| formula | space group | system | theory | result | experiment |
|---|---|---|---|---|---|
| AlFeCe₂O₆ | P4/mmm, #123 | - | PET-OMat-S (machine-learned potential) | lowest optical-branch frequency at the BZ center (negative for an imaginary mode) 53.29 cm⁻¹ | - |
| HfSrSb₂Se₂ | P4mm, #99 | at the lattice parameters of SrHfSb₂Te₂ | PET-OMat-S (machine-learned potential) | lowest optical-branch frequency at the BZ center (negative for an imaginary mode) -68.00 cm⁻¹ | - |
| LaAu2Si2 | I4/mmm | on the lattice of LaCu2Si2 | PBE | lowest optical-branch frequency at the BZ center (negative for an imaginary mode) 86.37 cm⁻¹ | - |
| ZnLi₂OSe | P4/mmm, #123 | +1.2% [100] uniaxial strain | PBE | lowest optical-branch frequency at the BZ center (negative for an imaginary mode) -39.55 cm⁻¹ | - |
| wurtzite aluminium nitride | P6₃mc, #186 | -1.6% [0001] uniaxial strain | LDA | lowest optical-branch frequency at the BZ center (negative for an imaginary mode) 243.8 cm⁻¹ | - |
| cadmium dichloride | R3̄m, #166 | shear strain of +4.5% between the [0001] and [11̄00] directions | LDA | lowest optical-branch frequency at the BZ center (negative for an imaginary mode) 134.0 cm⁻¹ | - |
| InBSb₂ | P3m1, #156 | - | PBE | lowest optical-branch frequency at the BZ center (negative for an imaginary mode) 35.70 cm⁻¹ | - |
| NiCoSi₄ | P4/mmm, #123 | +1% biaxial strain parallel to (001) | PET-MAD-S 1.6 (machine-learned potential) | lowest optical-branch frequency at the BZ center (negative for an imaginary mode) 191.1 cm⁻¹ | - |
| RbCsH₂ | P4/mmm, #123 | - | PBE | lowest optical-branch frequency at the BZ center (negative for an imaginary mode) 44.48 cm⁻¹; one-third of the trace of the high-frequency dielectric tensor 2.916; zero-frequency electronic refractive index (directional average) 1.708; birefringence n∥ − n⊥ relative to the optic axis -0.006 | - |
| YTaB4 | Pmmm | - | PET-OMAD-S (machine-learned potential) | lowest optical-branch frequency at the BZ center (negative for an imaginary mode) 181.9 cm⁻¹ | - |
| C15 CaPd2 | Fd-3m | - | r2SCAN | lowest optical-branch frequency at the BZ center (negative for an imaginary mode) 67.44 cm⁻¹ | - |
| α-TiNBr | Pmmn | - | MACE-MPA-0+D3(BJ) (machine-learned potential) | lowest optical-branch frequency at the BZ center (negative for an imaginary mode) 70.81 cm⁻¹ | - |
| lanthanum yttrium sulfide | P3m1, #156 | uniaxial strain ∥ [112̄0]: +1%, transverse dimensions constant | MACE-MPA-0+D3(BJ) (machine-learned potential) | lowest optical-branch frequency at the BZ center (negative for an imaginary mode) 72.45 cm⁻¹ | - |
| cubic perovskite lead metastannate | Pm3̄m, #221 | - | BLYP | lowest optical-branch frequency at the BZ center (negative for an imaginary mode) -115.9 cm⁻¹ | - |
| MgZn3O4 | P3m1 | +3% uniaxial strain along [0001] | PBEsol | lowest optical-branch frequency at the BZ center (negative for an imaginary mode) 75.25 cm⁻¹ | - |
| monoclinic digallium trisulfide | - | - | r2SCAN | lowest optical-branch frequency at the BZ center (negative for an imaginary mode) 73.84 cm⁻¹; one-third of the trace of the high-frequency dielectric tensor 5.464; zero-frequency electronic refractive index (directional average) 2.337 | Ga2S3 (γ, F-43m): electronic permittivity 5.8 (298 K, infrared reflectivity) |
| cubic rubidium magnesium trifluoride | - | - | PBEsol | lowest optical-branch frequency at the BZ center (negative for an imaginary mode) 143.2 cm⁻¹; one-third of the trace of the high-frequency dielectric tensor 2.254; zero-frequency electronic refractive index (directional average) 1.501; birefringence n∥ − n⊥ relative to the optic axis 0.000 | - |
| AlInPAs | R3m, #160 | +2% biaxial strain parallel to (0001) | PBEsol | lowest optical-branch frequency at the BZ center (negative for an imaginary mode) 68.19 cm⁻¹ | - |
| NaLaOS | P4/nmm, #129 | - | PBE | lowest optical-branch frequency at the BZ center (negative for an imaginary mode) 44.16 cm⁻¹; one-third of the trace of the high-frequency dielectric tensor 4.940; zero-frequency electronic refractive index (directional average) 2.223; birefringence n∥ − n⊥ relative to the optic axis -0.125 | - |
| rock-salt SrS | Fm-3m | +3% uniaxial strain along [001] | WC | lowest optical-branch frequency at the BZ center (negative for an imaginary mode) 150.6 cm⁻¹ | - |
| rutile titanium(IV) oxide | - | +1.5% biaxial strain parallel to (100) | GFN1-xTB (tight binding) | lowest optical-branch frequency at the BZ center (negative for an imaginary mode) -197.9 cm⁻¹ | - |
| GaAl₂LuO₆ | R3, #146 | - | PBEsol | lowest optical-branch frequency at the BZ center (negative for an imaginary mode) 146.7 cm⁻¹ | - |
| tetragonal barium metatitanate | P4mm, #99 | uniaxial strain ∥ [001]: +1%, transverse dimensions constant | PBEsol | lowest optical-branch frequency at the BZ center (negative for an imaginary mode) -110.2 cm⁻¹ | - |
| WMoS2Se2 | - | sheet | r2SCAN | lowest optical-branch frequency at the BZ center (negative for an imaginary mode) 117.7 cm⁻¹ | - |